Simulation summary

r²SCAN predicts that Cs2Na2TeSe (space group P4mm) has an E_f of -1.27 eV per atom. r²SCAN gives BaMg2Ga2N4 (space group P4/m) a cell volume per atom of 13.4 Å³/atom. r²SCAN predicts that beta-Zr (space group Im-3m) (no spin) has a ρ of 6.61 g/cm3, a cohesive energy of 5.56 eV per atom and a Fermi-level density of states of 1.69 per eV per atom. Measurements on Zr (P63/mmc) find a cohesive energy of 6.31 eV per atom (atomisation enthalpy). Measurements on Zr (beta, A2, bcc, Im-3m) find a density of 6.39 g/cm³ (high-temperature phase, stable above 862 C, X-ray). r²SCAN predicts that Eu2Be2AsP (space group P-6m2) has an E_f of -0.92 eV per atom. GGA-PBE predicts that ZrI2Cl2 (space group Cmmm) has an E_f of -1.34 eV per atom. r²SCAN gives Cs2CdTcBr6 (space group Fm-3m) a largest local moment of 3.76 Bohr magnetons, a spontaneous magnetization of 0.00 T and an energy of the lowest non-ferromagnetic order relative to the ferromagnetic state of -83 meV per magnetic atom. r2SCAN+U gives Ba5Ni5O14 (space group P-3m1) (remark: the magnetic order is undecided) a net spin moment of 0.00 μB per atom. r2SCAN+rVV10 predicts that Mn14Ni8Si7 (space group Fm-3m) has a ρ of 6.59 g/cm3, a decomposition energy ΔEd (compound minus competing phases) of 66 meV per atom, a cohesive energy of 4.56 eV per atom and a Fermi-level density of states of 0.41 per eV per atom.